Calculated properties

triclinic V4HCl (P-1, #2)
functional: revPBE
formation enthalpy: 0.10 eV/atom

tetragonal ordered AgI0.5Br0.5 (P4/nmm, #129)
functional: PET-MAD-S 1.6 (machine-learned potential)
formation enthalpy: -0.46 eV/atom

Fe4CoPt5 (P4/mmm)
functional: PET-OMat-S (machine-learned potential)
formation enthalpy: -0.20 eV/atom

trigonal TiTaNbN3 (P3m1, #156)
functional: PET-OMat-S (machine-learned potential)
formation enthalpy: -1.22 eV/atom